Simulation summary

PET-OMAD-S (machine-learned potential) predicts that Cs2Ca2AsSb in P4mm has a polycrystalline shear modulus in the Voigt-Reuss-Hill approximation of 10.63 GPa, an aggregate Young's modulus Y (VRH) of 26.97 GPa, a single-crystal elastic constant C11 of 39.75 GPa, a single-crystal elastic constant C12 of 7.28 GPa, a single-crystal elastic constant C13 of 12.80 GPa and a single-crystal elastic constant C33 of 29.91 GPa.

RPA@r²SCAN gives Ni2In-type CaH2 in P63/mmc (started as P63/mmc) a ΔE (vs. Pnma phase) of 73.68 meV/atom.

r2SCAN gives ZnC4H4Se2S2 in C2 a static k value of 5.

MS-PBEl predicts that cooperite (PtS) (-4.5% isotropic strain within the (100) plane) has a strain energy of 82.04 meV/atom and a direction-averaged in-plane stress σip (positive for tension) of -16.62 GPa.

PBEsol predicts that monoclinic Cu2GeS3 (uniaxial strain ε = +0.8% along [001]) has a volume of 18 Å³ per atom.

PBEsol gives ordered ZnSe0.8Te0.2 in R3m (remark: without LO-TO splitting) a highest-frequency Γ mode without LO–TO splitting of 238 1/cm.

LAK gives Sr3Mg2Cu2As4 in P-3m1 (remark: doubtful: it includes the strain energy of another functional's geometry) a formation energy per atom of -1.0 eV atom⁻¹.

HSE06 predicts that CdY2ScC in P4/mmm has a volume of 22 Å³ per atom.